Formula  Symmetry  Method  Magnetic moment per atom [μB/atom]
Sc8ZrN6  C2/m  r²SCAN  0.0